DFT results

LaAgC$_2$O$_6$(001) (space group C2/c, no. 15) by DFT-r2SCAN => surface energy per unit area 0.5 J/m^2
spinel zinc gallate by DFT-HSE06 => theoretical lowest direct bandgap 4.67 eV, theoretical SOC-corrected band gap 4.46 eV
TmRuP (space group P-62m), (11-21) surface by RPBE => E$_{ad}$ of N using RPBE -0.47 eV
InAsTe$_3$ (space group Cmc2$_1$, no. 36) by rev-vdW-DF2 => mean atomic volume 30 Å³/atom
MgZnTe2 (space group P-4m2) by DFT-r2SCAN => calculated density 4.60 g/cc, energy above the lowest-energy combination of other phases 20 meV per atom, cohesive energy E$_c$ 2.73 eV per atom
Co8Ni23Cu (space group P4/mmm) by DFT-r2SCAN => maximum on-site magnetic moment 2.09 Bohr magnetons, magnetic polarization J 1.11 T, abs(P(E$_F$)) 78 %, energy of the lowest non-ferromagnetic order relative to the ferromagnetic state 68 meV per magnetic atom
BiAu$_2$Tb$_5$ (space group I4/mcm, no. 140) by DFT-r2SCAN => ΔH$_f$ -0.8 eV per atom
cerium(III) vanadium(III) oxide(010) (space group Pnma, no. 62) by DFT-r2SCAN => surface energy per unit area 1.4 J/m^2
AuSr$_2$Sb (space group Fm$\bar{3}$m, no. 225), face: (1 1 0) by a search for surface states (r²SCAN) => theoretical combined extension of occupied and unoccupied surface states into the gap 0.16 eV, theoretical intrusion of filled surface bands into the bulk gap 0.03 eV, theoretical in-gap extent of unoccupied surface states below the bulk CBM 0.13 eV
Bi3TaO7 (space group C2221) by HSE06 with spin-orbit coupling where it matters, over all directions => m$_e$* 1.64 m0
ZnCu$_2$SiTe$_4$ (space group I$\bar{4}$2m, no. 121) by HSE06+D3 => theoretical band gap 1.2 eV; vs experiment: band gap = 1.47 eV (stannite, 300 K, direct)
V$_3$BaO$_8$ (space group P2$_1$/m, no. 11) by DFT-HSE06 => theoretical lowest direct bandgap 3.21 eV, calculated density 4.25 g/cc, energy above the lowest-energy combination of other phases -5 meV per atom
Ru$_2$ThP$_2$ (space group Pnma, no. 62) by HSE06 with spin-orbit coupling where it matters, averaged at 300 K, over all directions => average effective mass of holes with the HSE06 hybrid functional 0.77 m0
Ga$_2$AuZr (space group P4/mmm, no. 123), neutral Ga vacancy (V$_\text{Ga}$), gallium-rich environment by DFT-r2SCAN => E$_f$ 1.5 eV
Mg2GeSiN4 (space group Pc) by derived from a search for surface states (r²SCAN) (remark: may differ on a face or cut of like energy) => fraction of the bulk semilocal band gap retained at the surface 49 %
Bi2TeS5 (space group Cmcm) by r²SCAN+rVV10 => vacuum level offset ΔE$_{vac}$ between the two sides of an isolated layer 0.00 eV
BiMnO(AsO4) (space group P-1) by DFT-HSE06 => theoretical band gap 3.7 eV
pyrochlore Nb$_2$Hg$_2$O$_7$ by r²SCAN+rVV10 => bulk modulus 172 GPa
IrMoTa$_2$ (space group Fm$\bar{3}$m, no. 225) by DFT-r2SCAN => bulk modulus 271 GPa
ZnLi$_6$O$_4$ (space group P4$_2$/nmc, no. 137) by a fit to the RPA's screening (on r²SCAN's bands) => inverse screening length 1.35 Å⁻¹
V$_3$K$_3$O$_8$ (space group P$\bar{3}$m1, no. 164) by r²SCAN+rVV10 => calculated density 3.33 g/cc, energy above the lowest-energy combination of other phases -18 meV per atom, cohesive energy E$_c$ 5.47 eV per atom
Y$_2$CaTe$_4$ (space group P2/m, no. 10) by r²SCANh => theoretical lowest direct bandgap 1.44 eV, theoretical SOC-corrected band gap 1.15 eV, calculated density 4.96 g/cc, energy above the lowest-energy combination of other phases 11 meV per atom
wurtzite-stannite Cu2CdGeS4 (space group Pmn21) by DFT-HSE06 => N$_v$*K* for holes (HSE06) 1.2, smallest principal hole effective mass (HSE06) 0.52 m0, HSE06 hole effective mass along the heaviest direction 1.70 m0, smallest HSE06-calculated vertical energy distance from the hole band to the next band near the VB edge 0.06 eV, assured HSE06 complexity factor for holes 1.2, assured DOS mass m$_d$* for holes from HSE06 1.07 m0
Sn$_2$CdTb (space group P4/mmm, no. 123) by DFT-r2SCAN (remark: 4f moments left out) => net magnetic moment μ 0.0 Bohr magnetons per atom
Ni$_2$ZrSi$_2$ (space group I4/mmm, no. 139), Fe in an interstitial position (Fe$_\text{i}$) by DFT-r2SCAN (remark: with one Ni atom pushed out of its site, with the framework broken) => interstitial iron binding energy -2.79 eV
Lu4AlN3 (space group P63/mmc) by DFT-r2SCAN => net magnetic moment μ 0.0 Bohr magnetons per atom
MoTiC$_2$ (space group R$\bar{3}$m, no. 166), dilute solid solution of selenium by DFT-r2SCAN => C-site substitutional solution enthalpy of Se 1.47 eV, ΔH$_{sol}$(Se on C site) at saturation 2.59 eV, relaxation volume of Se on the C site 15.6 Å³
Hg$_2$MgTe$_3$(010) (space group Cc, no. 9) by DFT-r2SCAN => adsorption energy of intact H$_2$ (r²SCAN) -0.08 eV
Ca3InSn3 (space group Imm2) by r²SCAN+rVV10 => calculated density 4.68 g/cc, energy above the lowest-energy combination of other phases 82 meV per atom, cohesive energy E$_c$ 3.42 eV per atom, electronic density of states at the Fermi level N(E$_F$) 0.38 per eV per atom
AlCu$_{16}$La$_{15}$O$_{48}$ (space group R3, no. 146) by r²SCAN+U => rigidity modulus 80 GPa, modulus of elasticity in tension 208 GPa
MoNa$_3$O$_4$(010) (space group Pmn2$_1$, no. 31) by r²SCAN+U+rVV10 => surface energy per unit area 0.4 J/m^2
Ru$_5$FeCa$_{24}$O$_{36}$ (space group P$\bar{3}$, no. 147) by DFT-r2SCAN (remark: the magnetic order is undecided) => maximum on-site magnetic moment 3.86 Bohr magnetons, magnetic polarization J 0.00 T, abs(P(E$_F$)) 0.00 %, energy of the lowest non-ferromagnetic order relative to the ferromagnetic state -7 meV per magnetic atom